First-principles data

Formula  Space group  Case  Theory  Remark  Theoretical shear strength at the first true-stress peak [GPa]  Normalized ideal shear strength τ_max/G
HfC  Fm-3m  under (001)[110] shear, all other stress components relaxed  DFT (r2SCAN)  this method missed its lab check  32.5  0.173
TiB2  P6/mmm  structure type AlB2, shear plane (10-10), shear direction [-12-10], other σ_ij = 0  DFT (r2SCAN)  this method missed its lab check  64.6  0.211